First-principles data

Calculations on Ti2Se3 [R-3c] (+1% biaxial strain in the (0001) plane) with HISS yield an energy relative to the unstrained cell of 1.516 meV/atom and a mean in-plane stress, positive in tension of 1.127 GPa. Calculations on hexagonal zinc telluride (ZnTe) [P6_422] (biaxially strained by +2.4% in the (11-20) plane, cell otherwise fixed) with bond-order (force field) (remark: doubtful: it relaxed to a cell whose proportions differ from the given one's by over 8%) yield an energy relative to the unstrained cell of 14.01 meV/atom and a mean in-plane stress, positive in tension of 3.599 GPa. Calculations on tetragonal tantalum arsenide (TaAs) [I4_1md] (under +1.5% shear between [001] and [110]) with vdW-DF2 yield an energy relative to the unstrained cell of 0.900 meV/atom and a shear stress of 0.980 GPa. With rVV10, we obtain for monoclinic LuBrI2 [P2_1/m] (under biaxial strain of -1.5% in the (010) plane) an energy relative to the unstrained cell of 1.397 meV/atom and a mean in-plane stress, positive in tension of -0.470 GPa. Calculations on trigonal YScAlN3 [P3m1] (uniaxially strained by +1.6% along [1-100], zero transverse strain) with r²SCAN yield an energy relative to the unstrained cell of 3.114 meV/atom and a uniaxial stress, positive in tension of 5.707 GPa. With CHGNet 0.3.0 (machine-learned potential), we obtain for tetragonal Pd8TeS [P-4] (under biaxial strain of -2.4% in the (001) plane) an energy relative to the unstrained cell of 4.224 meV/atom and a mean in-plane stress, positive in tension of -1.637 GPa. Calculations on orthorhombic Hg3ZnSeTe3 [Pmm2] (biaxially strained by +2.4% in the (001) plane, cell otherwise fixed) with PBEsol yield an energy relative to the unstrained cell of 10.40 meV/atom and a mean in-plane stress, positive in tension of 2.089 GPa. Calculations on monoclinic ScAlN2 [C2/m] (ε_[100] = -1%, uniaxial) with PBEsol yield an energy relative to the unstrained cell of 1.479 meV/atom and a uniaxial stress, positive in tension of -4.611 GPa. Calculations on rhombohedral Pb2CdSnSe4 [R3m] (ε_[0001] = -1.6%, uniaxial) with SCAN+rVV10 yield an energy relative to the unstrained cell of 1.301 meV/atom and a uniaxial stress, positive in tension of -0.758 GPa. With PET-OMAD-S (machine-learned potential), we obtain for rhombohedral RbLi2YCl6 [R-3] (under +1.8% shear between [0001] and [1-100]) an energy relative to the unstrained cell of 0.153 meV/atom and a shear stress of 0.097 GPa. Calculations on hexagonal zinc sulfide (ZnS) [P6_3mc] (under biaxial strain of +2% in the (0001) plane) with r2SCAN+D3(BJ) yield an energy relative to the unstrained cell of 7.728 meV/atom and a mean in-plane stress, positive in tension of 3.134 GPa. With PET-OMat-S (machine-learned potential), we obtain for rhombohedral Mg2CdZn2Se5 [R3m] (under biaxial strain of +1% in the (0001) plane) an energy relative to the unstrained cell of 1.450 meV/atom and a mean in-plane stress, positive in tension of 0.883 GPa.